Computed values

Task: estimate the HSE result for Al$_{2}$NP [P$\bar{4}$m2] (-2.4% uniaxial strain along [100], other dimensions held) (remark: doubtful: the average over energy may be far from the value at the Fermi level itself, and can even change the other way).
Answer: density of states within about 0.2 eV of the Fermi level 0.054 states/eV per atom